DFT results

Task: estimate the r²SCAN+rVV10 result for the reaction Ti-O + HCl → Ti-Cl + H-O of one molecule with one Ti-O bond in amorphous TiO2 (at one 1.92 Å bond picked for a low transition state, with the attacked Ti bonded to 5 O, and the leaving O to 3 Ti at angles of 101° and 131° to the bond, in the product) (remark: a learned potential made the glass; other bonds change too; the attacked bond doesn't fully break).
Answer: leaving-group distance d(Ti–O_lg) at the attacked Ti 2.15 angstrom, Ti–Cl_mol distance at the attacked Ti 2.61 angstrom, distance between the Cl of the molecule and the transferred H 2.08 angstrom and leaving O–transferred H separation 0.99 angstrom